First-principles data

DFT (r2SCAN) predicts that Hf2InP in P63/mmc (-0.75% isotropic strain within the (0001) plane) has a lattice parameter a of 3.521 Å, a cell length c of 15.15 Å, a density of 10.27 g/cm³, a nearest-neighbor distance averaged over all atoms of 2.651 Å, a d_min(In–first shell) of 3.085 Å and a distance from In to its farthest first-shell neighbor of 3.085 Å. PET-OMat-S (machine-learned potential) predicts that La2AlLuO6 in Pm (+1% axial strain in the [001] direction) has a total energy per atom referenced to zero strain of -0.076 meV/atom and a stress along the uniaxial loading direction (positive for tension) of 0.111 GPa. HSE06+D3 predicts that Xe in R-3m (at 4 GPa) has a computed direct gap E_g,dir of 7.692 eV and an enthalpy relative to the fcc phase of -0.11 meV/atom. When Xe (solid, Fm-3m) at ambient pressure is measured, the band gap is 9.33 eV. PET-OMat-S (machine-learned potential) predicts that MoMnAs in F-43m has a V/N of 15.0 Å^3/atom. rev-vdW-DF2 gives N in P-1 (-0.75% axial strain in the [010] direction) a lattice parameter a of 3.959 Å, a unit cell dimension b of 3.917 Å, a cell length c of 5.252 Å, a density of 1.142 g/cm³, a nearest-neighbor distance averaged over all atoms of 1.111 Å and a d_min(N–first shell) of 1.111 Å. As measured, unstrained N2 (face-centred cubic, Pa-3) has a density of 1.026 g/cm³ (single crystal). HSE06+D3 predicts that C16H4Cl4N4 in P-1 (at 0.5 GPa) has a computed direct gap E_g,dir of 2.365 eV. DFT (LDA) predicts that TiW2Al6 in C222 (9 GPa) has a computed E_g of 0.00 eV. DFT-PBEsol predicts that Lu2Cu2SrPbSe6 in Amm2 has a V/N of 22.7 Å^3/atom.